Simulation summary

Formula & Symmetry & Functional & Result \\
\hline
ZnAgPO4 & P21/c & r2SCAN shifted to the HSE06 gap & long-wavelength limit of the optical refractive index n∞ 1.69; electronic contribution to the dielectric constant 2.84; real refractive index (589 nm) 1.71; birefringence Δn at long wavelengths 0.004; birefringence (λ = 589 nm) 0.005; Abbe no. 48 \\
TcSr3LiO6 & R-3c & r2SCAN shifted to the HSE06 gap & long-wavelength limit of the optical refractive index n∞ 2.26; electronic contribution to the dielectric constant 5.09; birefringence Δn at long wavelengths 0.405; birefringence (λ = 589 nm) 1.996; direct absorption edge (α = 1 μm⁻¹) 1.68 eV; computed blueshift of the absorption onset from the bandgap 0.06 eV \\
C15H19NO3 & P21 & r2SCAN+rVV10 shifted to the HSE06 gap & long-wavelength limit of the optical refractive index n∞ 1.67; electronic contribution to the dielectric constant 2.80; real refractive index (589 nm) 1.70; birefringence Δn at long wavelengths 0.115; birefringence (λ = 589 nm) 0.127; Abbe no. 40 \\
Np3K4S8 & R-3m & r2SCAN+rVV10 shifted to the HSE06 gap & long-wavelength limit of the optical refractive index n∞ 2.11; electronic contribution to the dielectric constant 4.43; real refractive index (589 nm) 2.23; birefringence Δn at long wavelengths 0.184; birefringence (λ = 589 nm) 0.265; direct absorption edge (α = 1 μm⁻¹) 2.60 eV \\